Task: estimate the HSE06 result for tetragonal KCsSe (space group P4/nmm).
Answer: volume 40 Å³ per atom

Q: What does LDA give for Ca substituting for Sc (site 2 of 4) in rhombohedral Sc₄Sr₃O₉ (space group R3) (1 in 8) (remark: doubtful: it includes the strain energy of another functional's geometry)?
A: The substitution energy is 4.1 eV.